PBEsol+D3(BJ) predicts that In2Ga2TeS5 (Cm) (remark: doubtful: it includes the strain energy of another functional's geometry) has a mixing energy relative to InGaS3 and InGaTe3 in the Cmc21 structure of 13.42 meV per atom.

hybrid DFT (HSE06) predicts that Pt4GeSi (P4mm) has a mean atomic volume of 15.3 Å^3/atom.

hybrid DFT (HSE06) gives Ca2TlIO6 (R3) (remark: doubtful: it includes the strain energy of another functional's geometry) an E_f of -1.61 eV per atom.

DFT (LDA) gives Sc3Cu4Si2 (P-62m) a density of states N(E) averaged over approximately E_F ± 0.2 eV of 0.568 states/eV per atom.

DFT (PBEsol) predicts that Al4P2AsSb (Pmm2) has a v_L (polycrystal) of 6.147 km/s, a v_t (polycrystal) of 3.431 km/s and a Debye temperature derived from elastic moduli of 399.6 K.

DFT (PBEsol) predicts that Ti4CN3 (I4/mmm) (remark: doubtful: two programs disagree under PBEsol) has an E_f of -1.71 eV per atom.

PBEsol+SOC gives Ni6TaSb (Cmmm) (constrained to the Ni6BiSb lattice) a calculated band-gap energy of 0.00 eV.

r²SCANh predicts that MgCdS2 (R3m) has a calculated band-gap energy of 3.02 eV.

SevenNet-l3i5 (machine-learned potential) predicts that YAgSe2 (Pmm2) (remark: without LO-TO splitting) has a highest Γ-point phonon frequency of 181 cm-1.

optB88-vdW gives IrAsTe (Pca21) a calculated E_g (direct) of 1.374 eV.

Measurements on unstrained CdS (P63mc) find a band gap of 2.45 eV (298 K). DFT (PBEsol) gives rock salt cadmium sulfide (Fm-3m) (uniaxial strain ∥ [111]: -0.5%) (remark: doubtful: the gap is so narrow that the bands may be crossed or inverted) a calculated E_g (direct) of 1.773 eV.

r²SCAN+D3(BJ) predicts that 2H-tin disulfide (P-3m1) has a mean atomic volume of 23.0 Å^3/atom.